First-principles data

Q: What does DFT-PBEsol give for a cluster of 6 In atoms on Si(111) with each top Si atom bonded to one CH$_3$ (unreacted on the surface) (remark: the same calculation in r2SCAN+rVV10 missed its lab check; may include a change of the surface itself)?
A: The energy of the heaped or upright form relative to the flat-lying form is -0.38 eV.

Task: estimate the rev-vdW-DF2 result for Ru(EtCp)(dmpd) adsorbed on Ru(10-15) precovered with 1.2 dmpd per nm² (1.69 nm² cell, dmpd: 2,4-dimethylpentadienyl).
Answer: shortest Ru(adsorbate)–Ru(surface) bond length 2.52 Å, smallest bond length between C of the adsorbate and Ru of the surface 2.13 Å, smallest bond length between H of the adsorbate and Ru of the surface 1.91 Å, max. C-C bond length (adsorbate) 1.53 Å, maximum Ru-C bond length within the adsorbate 2.38 Å and C–H bond length in the adsorbate 1.17 Å

Task: estimate the PBEsol with a finer k-mesh on r2SCAN+rVV10 geometries result for an MFM capacitor at 0 V (ferroelectric: tetragonal P4mm PbZr$_{0.5}$Ti$_{0.5}$O$_3$ (001), both electrodes: Al (001)) (16 cation planes thick, ending in (Zr,Ti)O2 below and PbO above, ordered alloy, fcc Al strained to fit the film, abrupt single-domain model, polarized away from the top interface) (remark: the same calculation in HSE06 missed its lab check).
Answer: electron barrier Φ$_e$ at the interface with negative bound polarization charge 0.99 eV, φ$_{Bn}$ at the interface where P points from the film into the electrode 0.41 eV, hole SBH at the interface on the tail side of the polarization vector 1.41 eV and depth of the valence-band maximum below the electrode Fermi level (P toward the interface) 1.99 eV

Task: estimate the DFT-PBEsol result for an isolated Mn adatom on Cu(110) (remark: the same calculation in r2SCAN+rVV10 missed its lab check on barriers).
Answer: E$_a$ for hopping along the fast-diffusion direction 0.165 eV, E$_d$ (hopping, second easiest direction) 1.240 eV and adatom–substrate atom exchange barrier 0.244 eV

Task: estimate the r2SCAN+rVV10 with HSE06 band edges result for Gd$_{\mathrm{Al}}$ in ordered In$_{0.75}$Al$_{0.25}$As in P$\bar{4}$3m, cubic (chemically ordered alloy, growth conditions giving the lowest formation energy, Δμ(Gd) = -2.92 eV, Δμ(Al) = -0.49 eV with respect to elemental Gd and Al) (remark: the guest's 4f shell is frozen; not checked against measurements).
Answer: formation energy at the VBM for charge state 0 1.73 eV and defect formation energy with E$_F$ halfway between the VBM and CBM 1.73 eV

Task: estimate the transition-state theory on r2SCAN+rVV10 result for the etch step (*Ge)(*Si)GeF2 + HF(g) + H2O(g) → (*Ge)GeF3 + *SiH + H2O(g) (HF breaking the Ge-Si back bond, with H2O as the proton's relay; once the site has reacted with 1 HF) on hydrogen-passivated Si$_{0.5}$Ge$_{0.5}$(100)-2×1 surface with a single H bonded to every dimer atom (the Ge whose 2.39 Å bond is severed, initially bonded to F (1.75, 1.77 Å), Si (2.39 Å) and Ge (2.43 Å), simulation cell of 1.22 nm²) (remark: this method missed its lab check on barriers; a lower path may exist; one random arrangement of the alloy).
Answer: log10 of the rate constant in s⁻¹ for passage from the adsorbed state through the TS at 25 °C -18.0, log10 of the rate constant in s⁻¹ for passage from the adsorbed state through the TS at 250 °C -5.5 and log10 of the rate constant in s⁻¹ for passage from the adsorbed state through the TS at 600 °C 1.2

Task: estimate the r2SCAN+rVV10 result for a C atom (bonded to H and 2 C, and to Si of the surface) of intact adsorbed acetylacetone (enol) on clean 4H-SiC (11$\bar{2}$0) (coverage = 0.93/nm2) (remark: at best metastable, as a reacted form is lower).
Answer: internuclear distance of the carbon-hydrogen bond 1.09 Å, length of the shortest carbon–carbon bond 1.57 Å, longest C–C bond 1.59 Å, C–Si bond length to the surface 1.92 Å and height above the topmost non-hydrogen atom of the adsorbate-free surface 1.4 Å

Q: What does RPBE on r2SCAN geometries give for vacancy-assisted Ge migration in ZrB$_2$ in P6/mmm, hexagonal (substitutional on the Zr site, paired with a Zr vacancy, chemical potentials limited by the elemental phases or spontaneous vacancy formation, competing compounds neglected) (remark: the same calculation in r2SCAN missed its lab check; may not be converged with the cell's size; diffusion in real samples may be far faster)?
A: The activation energy of diffusion with equilibrium vacancies, Zr-rich is 8.74 eV and the activation energy of diffusion with equilibrium vacancies, B-rich is 5.75 eV.

Task: estimate the rev-vdW-DF2 result for Cu(cyclo[CCH2CH2CHCHCH2CH2CH])(hfac) adsorbed on Al/Cu-terminated θ-CuAl2(101) (hfac: hexafluoroacetylacetonate).
Answer: shortest Cu(adsorbate)–Cu(surface) bond length 2.61 Å, smallest bond length between Cu of the adsorbate and Al of the surface 2.89 Å, smallest bond length between C of the adsorbate and Al of the surface 2.06 Å, smallest bond length between C of the adsorbate and Cu of the surface 2.30 Å, smallest bond length between O of the adsorbate and Al of the surface 1.78 Å and maximum Cu-C bond length within the adsorbate 2.36 Å

Task: estimate the DFT (r2SCAN) result for Si$_{\mathrm{In}}$–Si$_{\mathrm{In}}$ in c-In$_2$O$_3$ (ground-state configuration in each charge state) (remark: not checked against measurements).
Answer: lowest eigenvalue of the elastic dipole tensor in charge state +2, with the Fermi level at the VBM (positive for lattice expansion) -25.9 eV, elastic dipole tensor, middle principal component, q = +2, E$_F$ at VBM, positive if the defect expands the lattice -19.7 eV and largest eigenvalue of the defect force-dipole tensor at charge +2, with the Fermi level at the valence band edge (positive when the defect expands the lattice) -11.1 eV

Task: estimate the r2SCAN+rVV10 result for SiH$_2$Cl$_2$ on clean tetragonal SrTiO$_3$(001) with an outermost SrO layer (molecular adsorption, coverage 0.83 nm⁻²) (remark: the real surface's reconstruction is left out; a bond of the surface opens).
Answer: shortest Cl_ads–Sr_surf bond distance 3.12 Å, shortest Si_ads–O_surf bond distance 1.62 Å, maximum change in Si–Cl bond length upon adsorption 0.301 Å and maximum change in Si–H bond length upon adsorption 0.009 Å

Q: What does r2SCAN with semicore states give for an In atom (bonded to 6 O at 2.07 to 2.32 Å) in amorphous In-Ga-Zn-O (In:Ga:Zn = 3:1:1) (sample 7, generated by quenching, no defect introduced) (remark: such values missed their lab check, which had only other elements; a learned potential made the glass)?
A: The ¹¹⁵In C_Q is -215 MHz.

Task: estimate the rev-vdW-DF2 result for the band of the umbrella of CH3 bonded to Si (3 modes per cell) at the reacting site after the step SiMe3(NMe2) → SiMe3* + NMe2* on bare GaN(10-10) (1.0 nm² cell) (remark: the product may have lower forms).
Answer: intensity-weighted band center in the harmonic approximation 1227 cm^-1

Q: What does PBEsol on HSE06 geometries give for Zr$_{\mathrm{Hf}}$–Cu$_{\mathrm{i}}$ in baddeleyite-type HfO$_2$ (0 charge state, S = 1/2, symmetry close to C1) (remark: this charge is never the stable one)?
A: The total spin-up minus spin-down population of the Cu atoms is 0.24 electrons, the total spin-up minus spin-down population of the Hf atoms is 0.20 electrons, the total spin-up minus spin-down population of the O atoms is 0.36 electrons and the total spin-up minus spin-down population of the Zr atoms is 0.20 electrons.

Q: What does DFT (r2SCAN) give for BP (F-43m) with C on 3.12% of the B sites (1.3×10²¹ cm⁻³) (periodic array of neutral dopants, at the undoped r2SCAN lattice, no spin-orbit coupling) (remark: not checked against measurements)?
A: The dopant-induced VB edge shift (host-core reference) is -0.077 eV, the spectral weight P$_{Km}$(k) of the valence band edge state is 98 %, the proportion of the VBM wavefunction residing on C is 1.1 %, the CBM energy of the doped crystal relative to the pristine CBM, after alignment at the host cores is -0.122 eV, the conduction-band-edge spectral weight after doping is 94 % and the C share of the CB edge is 4.1 %.

Q: What does DFT (r2SCAN) give for one N atom captured by the Ni monovacancy in Ni$_3$Al in Pm$\bar{3}$m, cubic (N in 5-fold Ni coordination) (remark: run without spin, though r2SCAN would give the crystal moments)?
A: The minimum N-Ni distance is 1.81 Å and the N–vacancy distance (vacancy on the nearest ideal Ni site) is 1.71 Å.